Simulation summary

Within r²SCAN, TaMoRh6 in P-6m2 is found to have a states at Fermi level with spin-orbit coupling of 0.60 per eV per atom.
Within r2SCAN+rVV10, YLaSb in I4/mmm is found to have a states at Fermi level with spin-orbit coupling of 0.77 per eV per atom.
Within r²SCAN, E-type ytterbium sesquisulfide is found to have a states at Fermi level with spin-orbit coupling of 0.47 per eV per atom.
PtPd8CaSr2 in R-3m was studied in r²SCAN, where its states at Fermi level with spin-orbit coupling equals 0.73 per eV per atom.